DFT results

With DFT (r2SCAN), we obtain for the Al-Ti pair (Al on Mo's site and Ti on Mo's site) in Mo (molybdenum) (space group Im-3m, #229) (108-site cell, d_pair = 3.10 Å, site-to-site distance 3.15 Å, 4 host neighbors in common) a nearest Ti–Mo separation of 2.74 Å and a distance of the titanium atom from its nominal lattice position of 0.04 Å.